1. Zr2TiAl [Fm-3m], (110) surface, 4.8 Å film: r²SCAN+D3(BJ)-ATM work function Φ 3.64 eV
2. Hg2NiTeO6 [R-3]: PBEsol+DMFT (remark: not the ground state) max. long-lived d moment (PM state) 1.865 μB, maximum instantaneous local moment of a d shell 1.903 μB
3. TlCdSbBr6 [P312, no. 149], (11-20) face, film thickness 10.7 Å: HISS E_vac − E_VBM 7.49 eV
4. HfTiSi [P-62m]: r2SCAN meta-GGA cell volume per atom 17.1 Å³/atom
5. Bi2AsSe [R-3m, no. 166]: DFT-LDA (remark: doubtful: it includes the strain energy of another functional's geometry) E_form -0.06 eV/atom
6. Ba2Al [P-62m, no. 189], (10-10) face, film thickness 22.7 Å: HSE03 calculated energy band gap 0.00 eV
7. FrCuCl3 [C2/c], neutral Cu vacancy, 30-atom cell: PBEsol+SOC (remark: doubtful: the moment doesn't fit the electron count, so bands are partly filled on this k-mesh) net spin magnetic moment per cell 3.199 μB, highest spin moment of any atom 0.463 μB, maximum absolute site-resolved orbital moment m_orb 0.044 μB
8. Ti2GaN [P63/mmc], Ru substituting for Ga, 1 in 8: r2SCAN meta-GGA average DOS within approximately ±0.4 eV of the Fermi level 0.418 states/eV per atom
9. Hf2Ti3MoSi4 [Pm, no. 6]: mBEEF cell volume per atom 15.6 Å³/atom
10. HfRuGa [P-62m, no. 189], (10-10) face, film thickness 12.1 Å: DFT (PBEsol) surface energy 2.49 J m-2
11. CoPt2 [I4_1/amd, no. 141], (001) face, film thickness 17.2 Å: DFT (PBEsol) average DOS within approximately ±0.2 eV of the Fermi level 1.317 states/eV per atom, degree of spin polarisation around E_F -52.16 %, highest spin moment of any atom 2.100 μB
12. CdGaAsS [R3m, no. 160], (11-20) face, film thickness 16.2 Å: PET-MAD-S 1.6 (machine-learned potential) surface energy 0.54 J m-2
13. BaEuCu2Ga4 [Amm2]: MACE-MPA-0 (machine-learned potential) cell volume per atom 21.9 Å³/atom
14. Pb2RuBiO6 [P21/c], (001) surface, 16.6 Å film: HSE06 hybrid DFT (remark: not the ground state) ⟨d_NN⟩ 2.050 Å, slab thickness between the outermost nuclei 16.10 Å, minimum nearest-neighbour distance 1.777 Å
15. V3Cu [Cmmm, no. 65], (100) face, film thickness 9.2 Å: r²SCAN+D3(BJ) calculated energy band gap 0.00 eV
16. ilmenite-type ZnGeO3: optB88-vdW E_form -1.72 eV/atom